Formula, Space group, System, Method, Calculated largest energy gap near the Fermi level [eV], Calculated occupied-unoccupied gap [eV]
Ca3BN3, P4/mmm, "N-site O (O(N)) (5-fold site), 1/12 substitution", mBJ, 1.168, 0.000